vdW-DF2 gives Mg3CdSSeTe2 [Cm] a m_e* of 0.17 m_e.

HSE06+D3 gives CNH6F [R3m] (+1.5% biaxial strain in the (0001) plane, other dimensions held) a mean nearest-neighbour (NN) spacing of 1.129 angstrom, a shortest F–neighbor distance in the first coordination shell of 1.617 angstrom and a distance from fluorine to the furthest atom in its first coordination sphere of 1.617 angstrom.

hybrid DFT (HSE06) predicts that CsRbH4N2 [Pm, #6] (biaxial ε_∥ = +3%, (001) plane) has a computed E_gap of 3.23 eV.

B3PW91 gives ordered SrS0.5Se0.5 [P4/mmm, #123] a computed E_gap of 3.66 eV.

PET-OMAD-S (machine-learned potential) predicts that TiPtPd2 [P4/mmm] (remark: without LO-TO splitting) has a highest phonon wavenumber at q = 0 (without LO–TO splitting) of 208 cm^-1.

PET-MAD-S 1.6 (machine-learned potential) predicts that Cd3Be3Se5Te [P3m1] has a volume per atom of 23.7 Å3/atom.

As measured, CrS (monoclinic, C2/c) has an ordered moment of 3.4 μB (for Cr, neutron diffraction). DFT (LDA) gives chromium monosulfide [P6_3/mmc, #194] (remark: not the ground state; doubtful: it relaxed to a cell whose proportions differ from the given one's by over 8%) a density of states within about 0.2 eV of the Fermi energy of 1.247 states/eV per atom, a mean Fermi velocity ⟨v_F⟩ of 2.713 10⁵ m/s and a highest spin magnetic moment among all atomic sites of 0.000 μB.

DFT (r2SCAN) gives Mg5ZnSSe2Te3 [Pm, #6] a static ε_r of 7.8.

hybrid DFT (HSE06) predicts that HfSn3O8 (hafnium tin oxide) [Pm, #6] (in the HfTi3O8 lattice) has a computed lowest direct bandgap of 4.201 eV.

DFT (r2SCAN) gives ordered Ga0.75Al0.25N [R3m, #160] (-0.8% [11-20] uniaxial strain) an E_strained − E_unstrained of 0.693 meV atom⁻¹ and a uniaxial normal stress (compression negative) of -2.501 GPa.

BEEF-vdW gives NaLiO2 [P-6m2] a m_h* (harmonic average over directions) of 2.539 m_e.

rSCAN predicts that Ti2HfSb (titanium hafnium antimonide) [P4/mmm, #123] has a density of states within about 0.2 eV of the Fermi energy of 1.026 states/eV per atom and a mean Fermi velocity ⟨v_F⟩ of 2.578 10⁵ m/s.

DFT (r2SCAN) gives alpha-quartz silicon dioxide [P3_221, #154] (ε = +1.5% along [0001], all other strain components zero) an E_strained − E_unstrained of 0.928 meV atom⁻¹ and a uniaxial normal stress (compression negative) of 1.551 GPa.

PET-MAD-S 1.6 (machine-learned potential) predicts that Al2BiSe [R-3m] has an isotropic shear modulus μ (Hill approximation) of 27.08 GPa, a VRH-averaged elastic modulus E of 71.29 GPa, a single-crystal elastic constant C11 of 94.62 GPa, a single-crystal elastic constant C12 of 50.24 GPa, a single-crystal elastic constant C13 of 47.70 GPa and a single-crystal elastic constant C33 of 101.6 GPa.

DFT (PBEsol) gives Sc3Zn2Sn [P4/mmm] a density of states within about 0.2 eV of the Fermi energy of 0.685 states/eV per atom, an isotropic shear modulus μ (Hill approximation) of 40.38 GPa, a VRH-averaged elastic modulus E of 103.8 GPa, a single-crystal elastic constant C11 of 109.8 GPa, a single-crystal elastic constant C12 of 63.73 GPa and a single-crystal elastic constant C13 of 66.39 GPa.

SevenNet-0 (machine-learned potential) predicts that Ga6P2As3Sb [P-4m2, #115] (biaxial ε_∥ = +1%, (001) plane) has a lowest optical phonon frequency at Γ (imaginary shown as negative) of 41.80 cm^-1.